Calculated properties

formula; symmetry; case; functional; result; expt.
LiSrGaP₂; I4̄m2; -2% uniaxial strain along [110]; DFT-PBEsol; minimum optical phonon frequency ω_min at the Γ point (imaginary modes negative) 74.04 cm^-1; -
GaScN₂; P3m1; -; DFT (r2SCAN); minimum optical phonon frequency ω_min at the Γ point (imaginary modes negative) 151.3 cm^-1; -
MgHgZnS₃; P3m1; -0.8% biaxial strain in the (0001) plane; DFT-PBEsol; minimum optical phonon frequency ω_min at the Γ point (imaginary modes negative) 30.52 cm^-1; -
Ge₅SiN₈; R3̄m; -; PET-OMat-S+D3(BJ) (machine-learned potential); minimum optical phonon frequency ω_min at the Γ point (imaginary modes negative) 150.4 cm^-1; -
Na₂CuGe₂O₆; P2₁/c; -; SevenNet-0 (machine-learned potential); minimum optical phonon frequency ω_min at the Γ point (imaginary modes negative) 35.82 cm^-1; -
R8 silicon; R3̄; at 5 GPa; PET-OMAD-S (machine-learned potential); minimum optical phonon frequency ω_min at the Γ point (imaginary modes negative) 30.25 cm^-1; -
Al₃PAsSb; P3m1; at 6 GPa; PET-MAD-S 1.6 (machine-learned potential); minimum optical phonon frequency ω_min at the Γ point (imaginary modes negative) 52.06 cm^-1; -
indium nitride; Pa3̄; -; DFT (r2SCAN); minimum optical phonon frequency ω_min at the Γ point (imaginary modes negative) 74.47 cm^-1; -
PbCdSeTe; R3m; -1.6% uniaxial strain along [0001]; DFT (r2SCAN); minimum optical phonon frequency ω_min at the Γ point (imaginary modes negative) 49.74 cm^-1; -
Hf2MoCN2; P3m1; -; PET-MAD-S 1.6 (machine-learned potential); minimum optical phonon frequency ω_min at the Γ point (imaginary modes negative) 81.19 cm^-1; -
titanium orthosilicate; Cmmm; -; rigid-ion Morse (force field); minimum optical phonon frequency ω_min at the Γ point (imaginary modes negative) 38.61 cm^-1; -
WGe₂SiO₈; C2; -; PET-OMat-S (machine-learned potential); minimum optical phonon frequency ω_min at the Γ point (imaginary modes negative) 35.12 cm^-1; -
GeSnO₄; P2₁/c; -0.8% biaxial strain in the (001) plane; PET-MAD-S 1.6 (machine-learned potential); minimum optical phonon frequency ω_min at the Γ point (imaginary modes negative) 136.7 cm^-1; -
Ti₄Pt₃NiGe₄; R3m; -; PET-OMat-S (machine-learned potential); minimum optical phonon frequency ω_min at the Γ point (imaginary modes negative) 53.23 cm^-1; -
Ta₂Cu; P4/mmm; -; PET-OMat-S (machine-learned potential); minimum optical phonon frequency ω_min at the Γ point (imaginary modes negative) 38.56 cm^-1; -
Zr₃CN; R3c; -; PET-OMat-S (machine-learned potential); minimum optical phonon frequency ω_min at the Γ point (imaginary modes negative) 146.3 cm^-1; -
zirconium monosulfide; P4/nmm; -1% biaxial strain in the (100) plane; DFT-PBE; minimum optical phonon frequency ω_min at the Γ point (imaginary modes negative) 20.60 cm^-1; -
zinc tin nitride; R3m; -; PET-MAD-S 1.6 (machine-learned potential); minimum optical phonon frequency ω_min at the Γ point (imaginary modes negative) 97.57 cm^-1; -
SnGeSi4; P3m1; -; MACE-MPA-0 (machine-learned potential); minimum optical phonon frequency ω_min at the Γ point (imaginary modes negative) 68.37 cm^-1; -
WMo₃N₄; P3̄m1; -; PET-OMat-S (machine-learned potential); minimum optical phonon frequency ω_min at the Γ point (imaginary modes negative) 88.79 cm^-1; -
Pb₂SeTe; P4/mmm; +0.75% uniaxial strain along [110]; PET-OMAD-S (machine-learned potential); minimum optical phonon frequency ω_min at the Γ point (imaginary modes negative) -39.09 cm^-1; -
SiGe; Pmma; -1.6% uniaxial strain along [001]; Tersoff (force field); minimum optical phonon frequency ω_min at the Γ point (imaginary modes negative) 177.7 cm^-1; -
hexagonal zinc selenide; -; -1.2% biaxial strain in the (10-10) plane; DFT-PBE; minimum optical phonon frequency ω_min at the Γ point (imaginary modes negative) 48.91 cm^-1; -
rhombohedral KO₃I; -; -; DFT-PBEsol; "minimum optical phonon frequency ω_min at the Γ point (imaginary modes negative) 89.89 cm^-1; average electronic part of the relative permittivity 4.160; directionally averaged long-wavelength refractive index 2.039; signed birefringence (n_ε − n_ω) -0.169"; KO3I (monoclinic): refractive index = 1.832 (single crystal, at 589 nm, greatest principal value)